DFT results

amorphous-phase Hf2Si2O5N2, reaction Hf-O + HF → Hf-F + H-O of one molecule with one Hf-O bond, in the product structure for one 2.02 Å bond of the attacked HfO6 unit, selected for low transition-state energy, the leaving O bridging 2 Hf at an angle of 104°; r2SCAN+rVV10 (remark: a learned potential made the glass; other bonds change too; the molecule falls apart with no barrier; the attacked bond doesn't fully break); net atomic charge on the attacked Hf (Bader): 2.68 e; atoms-in-molecules (AIM) net charge of the leaving oxygen: -1.32 e; Bader charge of the fluorine from the molecule: -0.76 e; net Bader charge on the transferring H: 0.66 e